r2SCAN+rVV10 predicts that the (110) surface plane of tetragonal VCo4Al5 (P4/mmm) (film thickness 5.9 Å) (remark: doubtful) has a surface energy σ of 2.40 J/m^2.
HSE predicts that neutral N in an interstitial position in monoclinic TiNbCo4 (C2/m) (36-atom supercell, referenced to the pure elements) (remark: doubtful: it includes the strain energy of another functional's geometry) has a formation enthalpy of -1.04 eV.
r²SCAN gives an Ag-for-Au substitution (5-fold site) in tetragonal Ba2Au3Zn4Ge (P-4m2) (doped with 16.7% silver) a cell parameter a of 4.667 Å, a length of lattice vector c of 10.39 Å, an average nearest-neighbor distance at the 5-coordinate dopant site of 2.690 Å and a volume change per atom of 0.774 %.
SevenNet-0 (machine-learned potential) predicts that a Pt-for-Ni substitution (12-fold site) in tetragonal Ni4GeSi (P4mm) (site fraction 1/16) has a substitutional energy of -0.09 eV.
LDA predicts that orthorhombic CsRbGeCl3Br (Amm2) has a harmonic mean of the directional hole effective masses of 0.231 m0.
GGA-PBEsol gives the (100) surface of Al2BiSbO8 (Cmmm) (9.6 Å film) a workfunction of 6.93 eV.
OFR2 predicts that monoclinic Mg7AgSi4 (Cm) (dopants on mutually distant sites) (remark: doubtful: it includes the strain energy of another functional's geometry) has a binding energy Eb of the defect pair (negative for attraction) of 0.042 eV.
r2SCAN+SOC predicts that an As-for-N substitution (next to 4 Hf) in orthorhombic LaCuHf2N4 (Cmcm) (site fraction 1/16) (remark: doubtful: it includes the strain energy of another functional's geometry) has a substitutional energy of 2.65 eV.